Task: estimate the HSE06 ΔSCF on r2SCAN geometries result for N on Se's site next to interstitial H in 2H-WSe2 (P63/mmc) (2H polytype, at the measured lattice, charge 0, atom: N with 1 H at 1.02 Å and 3 W at 2.10 Å, part of the defect) (remark: such values missed their lab check).
Answer: core-level N 1s binding-energy shift (relative to N on Se's site at charge -1) 1.89 eV

Q: What does PBEsol ΔSCF on r2SCAN+rVV10 geometries give for an N atom (in a molecule with no bond to the surface; bonded to 2 C and Si) of intact adsorbed SiH(NMe2)3 on amorphous SiO2 with 4.1 OH per nm² (coverage 0.69 per nm²) (remark: not checked against measurements; one small patch, and a learned potential made the glass; the surface is metastable, as it has a lower form)?
A: The core-level N 1s binding-energy shift (relative to N bonded to 2 C and Si in gaseous SiH(NMe2)3) is 0.18 eV.

Task: estimate the r2SCAN ΔSCF result for the phosphorus–nitrogen complex (P(C)–Nᵢ) in 4H-carborundum (4H polytype, charge 0, on the C site with 4 Si at 1.88 to 1.90 Å, atom: N with 1 C at 1.44 Å and 3 Si at 1.65 to 2.06 Å, part of the defect) (remark: such values missed their lab check).
Answer: core-level N 1s binding-energy shift (relative to N on C's site at charge +1) -2.69 eV, initial-state part of the N 1s shift (relative to N on C's site at charge +1) -2.78 eV and final-state (screening) part of the N 1s shift (relative to N on C's site at charge +1) 0.09 eV

Q: What does PBEsol ΔSCF on HSE06 geometries give for an N atom (bonded to 4 Ga at 1.91 to 1.97 Å; 2.4 Å from the defect's centre; 6.1 Å into the GaN from the interface at the N face (000-1) of GaN) at interstitial H (charge -1; 5.5 Å into the GaN from the interface at the Ga face (0001) of GaN) in a stack of pseudomorphic Al0.25Ga0.75N on GaN(0001) (remark: atoms' shifts narrowly missed their lab check; one small model of the interface; the alloy is an ordered stand-in)?
A: The core-level N 1s binding-energy shift (relative to the mean line inside the GaN without the defect) is -0.75 eV, the initial-state part of the N 1s shift (relative to the mean line inside the GaN without the defect) is -0.72 eV and the final-state (screening) part of the N 1s shift (relative to the mean line inside the GaN without the defect) is -0.03 eV.

Task: estimate the r2SCAN ΔSCF on r2SCAN+rVV10 geometries result for an N atom (in C4H12N2Si; bonded to 2 C and Si) of reacted SiH2(NMe2)2 (split into C4H13N2Si (on Ru) and H (on Ru)) on bare Ru(0001) (coverage 0.99 per nm²) (remark: not checked against measurements; other products may be lower).
Answer: core-level N 1s binding-energy shift (relative to N bonded to 2 C and Si in gaseous SiH2(NMe2)2, after adding the adsorbate-free surface's work function) -0.76 eV, initial-state part of the N 1s shift (relative to N bonded to 2 C and Si in gaseous SiH2(NMe2)2, after adding the adsorbate-free surface's work function) 1.42 eV and final-state (screening) part of the N 1s shift (relative to N bonded to 2 C and Si in gaseous SiH2(NMe2)2, after adding the adsorbate-free surface's work function) -2.18 eV

Task: estimate the r2SCAN ΔSCF on r2SCAN+rVV10 geometries result for an N atom (bonded to 3 Si; accepting an H bond from O) of intact adsorbed trisilylamine on amorphous InGaZnO₄ with 6.9 OH groups/nm² (θ = 0.86 nm⁻²) (remark: not checked against measurements; one small patch, and a learned potential made the glass; the surface is metastable, as it has a lower form; at best metastable, as a reacted form is lower).
Answer: core-level N 1s binding-energy shift (relative to N bonded to 3 Si in gaseous SiH3(NSi2H6)) -1.67 eV, initial-state part of the N 1s shift (relative to N bonded to 3 Si in gaseous SiH3(NSi2H6)) -0.44 eV and final-state (screening) part of the N 1s shift (relative to N bonded to 3 Si in gaseous SiH3(NSi2H6)) -1.23 eV

Task: estimate the HSE06 ΔSCF on r2SCAN+rVV10 geometries result for an N atom (bonded to H and 2 C; donating an H bond to O) of intact adsorbed pyrrole on hydroxylated monoclinic HfO₂(1̄11) surface (2.3 terminal OH/nm², 2.3 bridging OH/nm²) (θ = 0.76 nm⁻²) (remark: not checked against measurements).
Answer: core-level N 1s binding-energy shift (relative to N bonded to H and 2 C in gaseous pyrrole) -1.02 eV

Task: estimate the PBEsol ΔSCF on r2SCAN geometries result for oxygen on the nitrogen site in β-trisilicon tetranitride (charge +1, on the N site with 3 Si at 1.73 Å, atom: N with 3 Si at 1.71 to 1.75 Å, 2.8 Å from the defect) (remark: such values missed their lab check).
Answer: core-level N 1s binding-energy shift (relative to the same site in the perfect crystal) 0.74 eV and core-level N 1s binding-energy shift (relative to the mean over N's sites in the perfect crystal) 0.83 eV

Task: estimate the r2SCAN ΔSCF on r2SCAN+rVV10 geometries result for an N atom (in N2; bonded to N) of reacted N2O (split into N2 (on Rh) and O (on Rh)) on uncovered (111) face of rhodium (θ = 1.01 nm⁻²) (remark: not checked against measurements; other products may be lower).
Answer: core-level N 1s binding-energy shift (relative to N bonded to N and O in gaseous N2O, after adding the adsorbate-free surface's work function) -8.49 eV, initial-state part of the N 1s shift (relative to N bonded to N and O in gaseous N2O, after adding the adsorbate-free surface's work function) -3.40 eV and final-state (screening) part of the N 1s shift (relative to N bonded to N and O in gaseous N2O, after adding the adsorbate-free surface's work function) -5.09 eV

Q: What does r2SCAN ΔSCF on HSE06 geometries give for an N atom (bonded to 2 Si at 1.70 to 1.71 Å and 1 Al at 1.82 Å; 1.5 Å into the amorphous Si3N4 from the interface) in a stack of amorphous Al2O3 on amorphous Si3N4 (remark: atoms' shifts narrowly missed their lab check; one small model of the interface)?
A: The core-level N 1s binding-energy shift (relative to the mean line inside the amorphous Si3N4) is 0.05 eV.

Task: estimate the r2SCAN ΔSCF on r2SCAN+rVV10 geometries result for an N atom (in C9H24HfN3; bonded to 2 C and Hf; one of 3 alike) of the adsorbed product of the step O-H* + Hf(NEtMe)4 → O-Hf(NEtMe)3* + HNEtMe on (2×1)-reconstructed Si(100) surface with one Si–OH and one Si–H per dimer, all Si–OH on the same side of the row (θ = 0.85 nm⁻²) (remark: not checked against measurements; the product may have lower forms).
Answer: core-level N 1s binding-energy shift (relative to N bonded to 2 C and Hf in gaseous Hf(NEtMe)4) -0.31 eV, initial-state part of the N 1s shift (relative to N bonded to 2 C and Hf in gaseous Hf(NEtMe)4) 0.68 eV and final-state (screening) part of the N 1s shift (relative to N bonded to 2 C and Hf in gaseous Hf(NEtMe)4) -0.99 eV

Q: What does r2SCAN ΔSCF give for germanium on the nitrogen site in wurtzite aluminium nitride (charge -1, atom: N with 4 Al at 1.85 to 1.90 Å, 3.2 Å from the defect) (remark: such values missed their lab check)?
A: The core-level N 1s binding-energy shift (relative to the perfect crystal) is -0.72 eV, the initial-state part of the N 1s shift (relative to the perfect crystal) is -0.66 eV and the final-state (screening) part of the N 1s shift (relative to the perfect crystal) is -0.06 eV.